DFT results

r2SCAN run on CeRu2P2 in I4/mmm, tetragonal finished: enthalpy of formation = -1.11 eV per atom
r²SCAN+rVV10 run on Ba13Sn8Si6As22 in I-42m finished: frequency of the lowest Γ-point optical mode = 16 cm^-1, max. Gamma-point phonon frequency (incl. LO/TO splitting) = 412 cm^-1
HSE06 run on K2SnO3 in Pnma, orthorhombic finished: calculated minimum direct band gap = 3.94 eV
r²SCAN+rVV10 run on K2Mg2H3F3 in R-3m, rhombohedral finished: magnetization M = 0.00 μ_B/atom
HSE06 run on SrTa4O11 in P6_322, hexagonal finished: calculated minimum direct band gap = 5.24 eV, calculated band gap in the presence of spin-orbit coupling = 4.92 eV
r2SCAN run on Ca2Tl in P6_3/mmc, hexagonal finished: volumetric mass density = 5.00 g/cc, energy relative to the most stable decomposition products = 39 meV per atom, E_coh = 2.49 eV per atom, density of states at the Fermi energy = 1.16 per eV per atom
r2SCAN run on LaBiOS2 in P21/m finished: electron density-of-states effective mass = 0.86 m₀, minimum directional electron effective mass = 0.15 m₀, largest principal value of the conduction-band effective mass tensor = 11.95 m₀, interband spacing to the next-higher band at the electron band edge = 0.15 eV, DOS effective mass md* for holes = 0.95 m₀, smallest principal effective mass of holes = 0.17 m₀
r2SCAN run on NaZnAs in Pca21 finished: enthalpy of formation = -0.47 eV per atom